amorphous InGaZnO4 (a-InGaZnO4), O atom (bonded to 1 In, 1 Ga and 1 Zn; to 1 In, 1 Ga and 2 Zn without the defect; 3.62 Å from the defect) at interstitial H (charge -1; as a hydroxyl; nearest metals Zn at 2.4 Å, Ga at 2.5 Å, Ga at 2.5 Å, In at 2.7 Å and Zn at 3.2 Å) by r2SCAN (remark: such values missed their lab check; a learned potential made the glass; metals trap two of the electrons, and in HSE06 such forms are almost never as stable as charge +1; includes a lasting rearrangement of the glass) => quadrupole coupling C_Q of ¹⁷O -3.05 MHz, field-gradient asymmetry η 0.74